silicon, defect pair of an Al substitutional and a Pt substitutional, charge -1 by DFT (r2SCAN) (remark: such values missed their lab check; the ground state's spin is unsure; one k-point can split like atoms by about 0.3 eV; the frozen core may make Si's shifts 10 to 20% too large) → Si 2p binding energy shift relative to defect-free bulk in the initial-state approximation (single atom 3.9 Å from the defect centre) -0.18 eV, initial-state Si 2p core-level binding-energy shift relative to the perfect crystal, averaged over 2 atoms 4.0 Å from the defect center -0.39 eV, Si 2p BE(defective) − BE(pristine), initial state only, 2-atom mean for the lower-valued of 2 kinds of site at 4.1 Å from the defect centre -0.40 eV, silicon 2p initial-state chemical shift in binding energy, referenced to the perfect lattice and averaged over the 2 atoms in the higher-valued of 2 distinct sets lying 4.1 Å from the centre of the defect -0.33 eV, Si 2p binding energy shift from the defect-free crystal in the initial-state approximation, for one atom 4.6 Å from the defect centre (lower value of 2 site types at this distance) -0.29 eV, silicon 2p initial-state chemical shift in binding energy, referenced to the perfect lattice and averaged over the 2 atoms in the higher-valued of 2 distinct sets lying 4.6 Å from the centre of the defect -0.19 eV